[DFT-PBEsol] In₂Al₄As₃P₃ [P3m1], +0.75% biaxial strain in the (0001) plane: hole effective mass (harmonic mean over directions) = 0.241 m0, strain energy = 1.217 meV per atom, average in-plane stress (σxx + σyy)/2 (tensile > 0) = 1.126 GPa
[HLE16] cubic bismuth stannate, +2% biaxial strain in the (110) plane, other dimensions held (remark: doubtful): hole effective mass (harmonic mean over directions) = 4.907 m0
[DFT-PBEsol] Al₂Te₃ (aluminum telluride) [I4₁md]: hole effective mass (harmonic mean over directions) = 0.370 m0, arithmetic mean of the Voigt and Reuss shear moduli = 10.40 GPa, VRH Young's modulus = 26.30 GPa, C11 = 50.18 GPa, C12 = 11.33 GPa
[DFT-PBEsol] ScO₂ (scandium dioxide) [C2/m], -1.2% biaxial strain in the (001) plane: hole effective mass (harmonic mean over directions) = 2.320 m0, strain energy = 2.975 meV per atom, average in-plane stress (σxx + σyy)/2 (tensile > 0) = -3.891 GPa